Simulation summary

r²SCAN gives Ca_Ga-Si_Ga in gallium nitride (GaN) (charge 0, C1 symmetry, local vibrational mode: the 8th highest of 9, in a phonon gap) (remark: its lab check passed, but had no case like this) a harmonic vibrational frequency of 399 cm^-1 and a harmonic frequency with the defect's ²⁸Si replaced by ³⁰Si of 393 cm^-1.

r²SCAN+rVV10 gives a gain peak (mostly the O-H stretch of hydrogen-bonded OH bonded to two Al and Ru; the higher in wavenumber of 2 such) in the infrared difference spectrum (after less before, reacting groups only, field normal to the surface, 20 cm-1 line width) of the step O-H* + Ru(EtCp)2 → O-Ru(EtCp)* + EtCpH on hydroxylated α-Al2O3(0001) slab bearing 15.3 bridging OH per square nanometer of surface (A_cell = 1.4 nm²) (remark: such values missed their lab check in r2SCAN+rVV10; the product may have lower forms) a harmonic frequency of 3634 cm^-1.